Calculated properties

r²SCAN-L predicts that trigonal C₂Ge₃Sn (space group #156) (under 7.5 GPa) has a volume of 16.1 Å³ per atom.

r2SCAN gives cubic PtSe₂ (platinum diselenide) (space group #227) a shear modulus (Hill average) of 24.41 GPa, a Young's modulus (Hill average) of 62.77 GPa, an elastic constant C11 of 69.98 GPa, an elastic constant C12 of 38.34 GPa and an elastic constant C44 of 32.64 GPa.

r²SCAN+D3(BJ) gives Rb2KNaPt2C4 (space group Cm) an electron effective mass of 0.26 electron masses.

PET-MAD-S 1.6 (machine-learned potential) predicts that rhombohedral In₅N₃P₂ (space group #160) has an elastic constant C44 of 33.12 GPa, a Poisson's ratio (Hill average) of 0.318, a Vickers hardness (empirical estimate) of 6.063 GPa, a longitudinal speed of sound in a polycrystal of 5.071 km/s, a transverse speed of sound in a polycrystal of 2.618 km/s and an elastic Debye temperature of 325.8 K.